First-principles data

Hf5Ge3 in I4/mcm by DFT-r2SCAN → net spin moment 0.00 μB/atom
B2 GdZn by DFT-r2SCAN → ρ 8.03 g/cc, formation energy with respect to competing phases -13 meV per atom, E_coh 3.09 eV per atom, DOS at EF 0.62 per eV per atom [experiment: density = 7.923 g/cm³ (CsCl type, powder, 302 K, X-ray diffraction)]